Computed values

Compound & System & Method & Remark & Thermochemical threshold energy at 0 K [eV] \\
\hline
the gas-phase ion-pair formation e⁻ + IrO3 → IrO2⁺ + O⁻ + e⁻ & - & r2SCAN-D4//ωB97X-D3(BJ) & not checked against measurements; the double hybrid and the other functionals disagree & 13.96 \\
the gas-phase dissociative electron attachment e⁻ + RhCp(CO)(CNMe) → RhCp(CO)⁻ + CNMe & CNMe: methyl isocyanide & r2SCAN-D4//ωB97X-D3(BJ) & not checked against measurements & 0.95 \\
gas-phase dissociative electron attachment e⁻ + BCl2(SMe) → BCl(SMe) + Cl⁻ & - & B2GP-PLYP-D3(BJ)//ωB97X-D3(BJ) & not checked against measurements & 1.48 \\
the gas-phase dissociative ionization e⁻ + BH2(iPr) → BH(iPr)⁺ (rearranged) + H + 2 e⁻ & - & B2GP-PLYP-D3(BJ)//ωB97X-D3(BJ) & not checked against measurements & 10.98 \\
the gas-phase dissociative electron attachment e⁻ + Hf(MeCp)Me(OMe) → Hf(MeCp)Me + OCH3⁻ & - & B2GP-PLYP-D3(BJ)//ωB97X-D3(BJ) & not checked against measurements & 3.89 \\
gas-phase reaction e + CoH(CO) → CO⁺ + CoH + 2e & - & B2GP-PLYP-D3(BJ)//ωB97X-D3(BJ) & not checked against measurements; the double hybrid and the other functionals disagree; spin-contaminated; an electronic state is unsure & 16.38 \\
electron-attachment-induced cleavage of vapor-phase PdBr$_2$ into neutral PdBr and the atomic bromine anion & - & PBE0-D3(BJ)//ωB97X-D3(BJ) & not checked against measurements & -1.41 \\
gas-phase dissociative electron attachment e⁻ + GaMe2(OtBu) → GaMe2⁻ + OtBu & - & r2SCAN-D4//ωB97X-D3(BJ) & not checked against measurements & 3.03 \\